Simulation summary

crystal	space group	system	functional	remark	LTC at 300 K with the defect modelled solely by its mass difference ΔM [W/m-K]
3C-SiC	F-43m	B on C's site, charge -1, no free-carrier scattering, 1e20 defects/cm³	HSE06 (partly with r2SCAN force constants) + T-matrix and Boltzmann transport	the same calculation in r2SCAN missed its lab check on dopants that give free carriers; the change in the bonds probably reaches beyond the atoms calculated	540